Task: estimate the transition-state theory on optB88-vdW//r²SCAN+rVV10 result for the reaction AcOH → OAc* + H* (by O-H scission, opening one of the surface's Si-O bonds; AcOH = acetic acid) on methylated a-SiO$_2$ representing SiOCH, with surface densities of 2.8 nm⁻² for Si-CH$_3$ and 1.4 nm⁻² for OH (10 Pa gas pressure, 1.45 nm² cell) (remark: r2SCAN+rVV10 missed its lab check on sticking probabilities; a lower, reacted state exists; one patch of a glass that a learned potential made; the slab may have a lower form; with estimated vibrations).
Answer: log10 of the forward rate constant from the adsorbed state (s⁻¹) at 250 °C -3.4